DFT results

Compound	Symmetry	System	Theory	Remark	ρ_0↑ (↑ = spin parallel to the starting moments) [μΩ·cm]	Single-spin-channel residual resistivity ρ_0 (spin antiparallel to the initial magnetisation) [μΩ·cm]
cubic cobalt monoaluminide (CoAl)	Pm-3m, No. 221	atomic site-swapping disorder, long-range order parameter 0.75, where 1 is ordered and 0 random, begun with parallel moments, atoms at rest, averaged over directions	LDA + Kubo-Greenwood on PBEsol geometries	not checked against measurements; functionals differ widely on it; from only two cells	200	480